Task: estimate the DFT-PBEsol result for wurtzite AlN with Li on 4.17% of the cation sites and V on 4.17% of the cation sites (stress-free, one quasi-random Al44Li2V2N48 cell, single domain) (remark: the same calculation in r2SCAN+rVV10 missed its lab check).
Answer: d$_{33}$ 7.6 pm/V, d$_{31}$ -3.0 pm/V, d$_{15}$ -2.8 pm/V and d$_{33}$,f of a substrate-clamped film along the c axis 5.54 pm/V

Task: estimate the B2GP-PLYP-D3(BJ)//ωB97X-D3(BJ) result for the gas-phase ion-pair formation e⁻ + c-C4H3F5 → C4H2F5⁺ (SMILES FC1[CH]C(F)(F)C1(F)F) (rearranged) + H⁻ + e⁻ (parent molecule: 1,1,2,2,3-pentafluorocyclobutane) (remark: not checked against measurements).
Answer: thermodynamic threshold energy at 0 K 11.83 eV